Computed values

According to r2SCAN meta-GGA, the N<sub>O</sub> defect in low quartz (silicon(IV) oxide) (charge -1, C1 symmetry, atom: the defect's N, with 2 Si as neighbours) has an angle between two N–Si bonds at the central nitrogen atom of 135 °.